DFT results

crystal	space group	system	functional	remark	result
antipolar orthorhombic (Pbca) ZrO2 doped with 3.12 cat.% Sr, charge-compensated by oxygen vacancies on 1.56% of the O sites	-	εxx = εyy = +1% referred to the polar phase's (001) plane, this phase's own lowest-energy orientation, one SQS realization, Zr31SrO63	r²SCAN+rVV10	-	effective coordination number of Sr 6.3; mean bond length of Sr 2.463 Å; effective coordination number of Zr 6.7; mean bond length of Zr 2.150 Å; effective coordination number of O 3.4; mean bond length of O 2.149 Å
the aqueous equilibrium [Ir(OH)5(H2O)]⁻ ⇌ [Ir(OH)6]²⁻ + H⁺	-	-	PBE0-D3(BJ)/SMD//B3LYP-D4 with 12 explicit outer waters	the same calculation in ωB97M-V/SMD missed its lab check; the method's mean absolute error on like measurements is 2.2 log units	pKa at 25 °C 7.2
beta-silicon carbide	-	interstitial Co atom (Co_i)	DFT (r2SCAN)	-	Bader charge of the Co atom (defect charge +3) 0.31 e; Bader charge of the Co atom (defect charge +2) 0.20 e; Bader charge of the Co atom (defect charge +1) 0.23 e; Bader charge of the Co atom (defect charge 0) -0.05 e; Bader charge of the Co atom (defect charge -1) -0.33 e
orthorhombic PdSi (palladium monosilicide)	Pnma	V_PdV_Si	r²SCAN + transition-state theory with r²SCAN vibrations	this method missed its lab check on diffusion in compounds; a lower path may exist	log10 of the defect's own diffusion coefficient in cm²/s at 300 °C (along b) -9.3
amorphous Ga2O3 network	-	one H2 molecule, one amorphous cell, at its Ga5O5 ring bottleneck, nearest atom 1.58 Å from the center in the gas-free matrix, minimum penetrant–matrix distance H–O 1.95 Å	rev-vdW-DF2 on r²SCAN+rVV10 geometries	not checked against measurements; a learned potential made the glass; bonds of the glass change; for the intact gas, which may also react with the glass	barrier to permeation (highest point of the easiest path through the glass, relative to the free gas) 2.01 eV; barrier to diffusion (highest point of the easiest path through the glass, relative to the lowest site) 2.08 eV
SiO2 (amorphous, 4.1 surface OH per nm²)	-	Cl atom (in Cl2Ta; bonded to Ta) of the adsorbed product of the step O-H* + (O)2TaCl3* → (O)3TaCl2* + HCl (earlier: TaCl5 binds at O-H and loses Cl as HCl, then the grafted group loses Cl as HCl to another O-H), coverage = 0.69/nm2	r²SCAN ΔSCF on r²SCAN+rVV10 geometries	its lab check passed, but had no case like this; one small patch, and a learned potential made the glass; the surface is metastable, as it has a lower form; the product may have lower forms	core-level Cl 2p3/2 binding energy (from the vacuum level of the adsorbate-free surface, calibrated to one measured line) 205.75 eV
P at the Σ5 (001) twist grain boundary in fcc Ir	-	A = 0.74 nm² per solute	DFT (r2SCAN)	only its sign was checked against measurements	Rice-Wang change in the work of separation per solute atom (negative if embrittling) (solute at its most stable site on either fracture surface) -2.79 eV; change in the work of separation per area (solute at its most stable site on either fracture surface) -0.60 J/m²
amorphous In-Zn-O with In:Zn = 1:5	-	O atom (bonded to 1 In and 3 Zn; 3.07 Å from the defect) at interstitial H (charge -1; as H on metal; nearest metals Zn at 1.6 Å, Zn at 1.7 Å, Zn at 2.7 Å, Zn at 2.7 Å and Zn at 2.8 Å)	DFT (r2SCAN)	not checked against measurements; a learned potential made the glass; usually not the lowest form at this charge; without the cell's charged background, about 0.2 eV higher per unit of positive charge; with the core hole its sign may differ	initial-state O 1s binding-energy shift (relative to its element's mean in the defect-free film) 0.17 eV; initial-state O 1s binding-energy shift (relative to the same atom without the defect) -0.02 eV
reaction Ti(CH3CH(CH3)O)3(NH3)* → Ti(CH3CH(CH3)O)3* + NH3* on N/Ti-terminated TiN(100)	-	-	rev-vdW-DF2	this method missed its lab check; the saddle is mainly another motion than the bond's breaking	activation barrier from the adsorbed reactant 0.28 eV
reaction AlH2(dmap)* → AlH(dmap)* + H* on Cu(111)	-	dmap: 1-dimethylamino-2-propoxide	harmonic transition-state theory on optB88-vdW//rev-vdW-DF2	the same calculation in rev-vdW-DF2 missed its lab check on barriers	log10 of the backward rate constant in s⁻¹ (300 °C, per site at unit coverages) 11.2; log10 of the reaction probability per collision from the gas (300 °C) 0.0
amorphous HfSiO4 network	-	reaction Si-O + H2 → Si-H + H-O of one molecule with one Si-O bond, a single 1.6 Å bond, picked for its low product energy, between the attacked Si (bound to 4 O) and the leaving O (bound to 2 Si, bond angle 130°)	r²SCAN on r²SCAN+rVV10 geometries	barely checked against measurements; a learned potential made the glass; probably about 0.2 eV too low, to judge by coupled cluster on molecules; the search is unsure in glasses with a metal; the attacked bond doesn't fully break	transition-state energy (relative to the free gas and the empty glass) 1.72 eV; activation barrier (from the molecule's lowest state beside the bond) 1.68 eV
Ru(C2H5)Cp(CO)2 adsorbed on Ru(10-11)	-	-	rev-vdW-DF2	some starts fell apart, so it may be short-lived	shortest bond from adsorbate Ru to surface Ru 2.73 Å; shortest bond from adsorbate C to surface Ru 1.98 Å; shortest bond from adsorbate O to surface Ru 2.19 Å; longest Ru-C bond length within the adsorbate 2.36 Å; longest C-C bond length within the adsorbate 1.52 Å; longest C-O bond length within the adsorbate 1.32 Å